Computed values

WC gives PtAuCu2Zn4 (Pmmm) a density of states N(E) averaged over approximately E_F ± 0.2 eV of 0.269 states/eV per atom.